First-principles data

WCu4 (Pm) | GGA-PBEsol | electronic DOS in a window of about ±0.4 eV centered on the Fermi energy: 0.593 states/eV per atom
Ba<sub>2</sub>SrCaSe<sub>2</sub>S<sub>2</sub> (P2/m) | HSE | mean atomic volume: 30.7 Å^3/atom
Sn2S3Se (Cm) | LDA (remark: doubtful: it includes the strain energy of another functional's geometry) | ΔE<sub>f</sub>: -0.47 eV per atom
In<sub>2</sub>Ga<sub>2</sub>AsSb<sub>3</sub> (P3m1), (11-20) face, 4.4 Å thick film | GGA-PBEsol | electron affinity χ: 3.75 eV